First-principles data

When an ordered monolayer of the amine C6H7N (R-NH2 → RNH2*, R = phenyl) on pristine Ta(110) (4.35 molecules per square nanometre, with 2 in the computational cell) is calculated with optB88-vdW on rev-vdW-DF2 geometries (remark: not checked against measurements; noisy by about 0.05 eV), the work function of the uncoated surface is 5.00 eV.
When an ordered monolayer of the carboxylic acid C12H22O2 (R-COOH → RCOO* + ½ H2, R = undec-10-enyl) on pristine Ir(111) (3.93 molecules per square nanometre, with 1 in the computational cell) is calculated with BEEF-vdW on rev-vdW-DF2 geometries (remark: not checked against measurements), the work function of the uncoated surface is 5.71 eV.
We ran rev-vdW-DF2 on an ordered monolayer of the phosphonic acid C8H19O3P (R-PO(OH)2 → RPO3H* + ½ H2, R = octyl) on bare (0001) surface of θ-TaN ending in an Ta layer (4.48 molecules per square nanometre, with 1 in the computational cell) (remark: not checked against measurements) and found that its work function of the uncoated surface is 5.31 eV.
When an ordered monolayer of the thiol C4H10S (R-SH → RS* + H*, R = butyl, H* on a surface anion) on clean RuO2(110) surface (2.55 molecules per square nanometre, with 1 in the computational cell) is calculated with r2SCAN+rVV10 on rev-vdW-DF2 geometries (remark: not checked against measurements; r2SCAN+rVV10's magnetism here may be an artefact), the work function of the uncoated surface is 5.60 eV.
We ran r2SCAN+rVV10 on rev-vdW-DF2 geometries on an ordered monolayer of the amine C4H11N (R-NH2 → RNH2*, R = butyl) on bare tetragonal W2N(001), of the β-Mo2N type (5.46 molecules per nm², 1 per cell) (remark: not checked against measurements) and found that its work function of the uncoated surface is 3.92 eV.
When an ordered monolayer of the thiol C7H8S (R-SH → RS* + ½ H2, R = benzyl) on pristine Pt(111) (5 molecules per square nanometre, with 2 in the computational cell) is calculated with optB88-vdW on rev-vdW-DF2 geometries (remark: not checked against measurements; noisy by about 0.05 eV), the work function of the uncoated surface is 5.98 eV.
We ran optB88-vdW on rev-vdW-DF2 geometries on an ordered monolayer of the thiol C6H6S (R-SH → RS* + ½ H2, R = phenyl) on pristine Pd(111) (5.09 molecules per square nanometre, with 2 in the computational cell) (remark: not checked against measurements; r2SCAN+rVV10's magnetism here may be an artefact; noisy by about 0.05 eV) and found that its work function of the uncoated surface is 5.59 eV.
We ran optB88-vdW on rev-vdW-DF2 geometries on an ordered monolayer of the phosphonic acid C12H11O3P (R-PO(OH)2 → RPO3H* + ½ H2, R = biphenyl-4-yl) on pristine Al(111) (4.15 molecules per square nanometre, with 2 in the computational cell) (remark: not checked against measurements; noisy by about 0.05 eV) and found that its work function of the uncoated surface is 4.22 eV.